First-principles data

Compound  Symmetry  System  Method  Remark  Result
Au$_{2}$SnSb (gold tin antimonide)  R3m, #160  (11$\bar{2}$0) facet, 10.3 Å film  vdW-DF-cx  -  work function 4.36 eV
intermetallic Ti$_{3}$V$_{2}$Al  Cmmm, #65  -  r2SCAN  -  mean distance from Ti to its 8 nearest neighbours 2.724 Å
Ti$_{2}$TaSi$_{6}$ (titanium tantalum silicide)  C222, #21  (001) facet, 6.5 Å film  r2SCAN  -  density of states within about 0.2 eV of the Fermi level 0.885 states/eV per atom
Ca4PbTe5  I4/mmm  -  LDA  doubtful: it includes the strain energy of another functional's geometry  formation energy -1.45 eV per atom
intermetallic V$_{3}$Cr$_{2}$Al$_{2}$  R$\bar{3}$m, #166  neutral antisite Al on the Cr sublattice (Al$_{Cr}$), 28-atom cell  GAM  doubtful  density of states within about 0.4 eV of the Fermi level 0.820 states/eV per atom; spin polarisation near the Fermi level 9.04 %; net spin moment of the cell 3.787 μB; largest spin moment on one atom 1.856 μB
corundum-type V2O3  R-3c  -  PBEsol+DMFT  -  largest lasting moment of a d shell in the paramagnet 1.612 μB; largest instantaneous moment of a d shell 2.057 μB
intermetallic Y$_{6}$AuAg$_{5}$  P2/m, #10  Y-site La (La$_{Y}$) (14-fold site), 1 in 12  PBEsol  -  substitution energy 0.34 eV
TiTl$_{2}$Cl$_{2}$Br$_{4}$  C2/m, #12  (001) facet, 11.7 Å film  PBEsol  -  electron affinity 4.94 eV
intermetallic Y$_{2}$RuCo  P4/mmm, #123  Co-site Mn (Mn$_{Co}$), 1 in 8  PBEsol  -  density of states within about 0.4 eV of the Fermi level 0.746 states/eV per atom; spin polarisation near the Fermi level -6.58 %; net spin moment of the cell 3.486 μB; largest spin moment on one atom 3.607 μB
intermetallic SrCaAu$_{3}$Ag  C2, #5  -  PBEsol  -  volume 23.3 Å³ per atom
K$_{2}$NiO$_{2}$ (potassium nickel oxide)  -  slab cut parallel to the (110) plane, about 11 Å thick, with Fe for the outermost Ni  r2SCAN  -  electron affinity 2.38 eV
CaSrSe$_{3}$S  Aem2, #39  -  mBEEF  -  electron effective mass 0.45 electron masses